Simulation summary

vanadium trialuminide (No. 139), C–vacancy complex (C_i–Vac_Al), D0_22 phase, vacant Al 4d site by DFT (r2SCAN) (remark: not checked against measurements) -> formation energy relative to the most stable C site in the extreme Al-rich limit, where a native defect has zero formation energy 1.86 eV, formation energy relative to the most stable C site in the extreme V-rich limit, where a native defect has zero formation energy 1.06 eV, defect formation energy relative to the lowest-energy C site, with chemical potentials halfway between their extremes 1.46 eV
pentatitanium trisilicide (No. 193), C–vacancy complex (C_i–V_Ti), Ti vacancy at the 6g site by DFT-PBEsol (remark: not checked against measurements; a lower pair with a displaced host atom isn't counted; probably only metastable against splitting into two defects) -> formation energy relative to the most stable C site in the extreme Ti-rich limit, where a native defect has zero formation energy 4.92 eV, formation energy relative to the most stable C site in the extreme Si-rich limit, where a native defect has zero formation energy 3.50 eV, defect formation energy relative to the lowest-energy C site, with chemical potentials halfway between their extremes 4.21 eV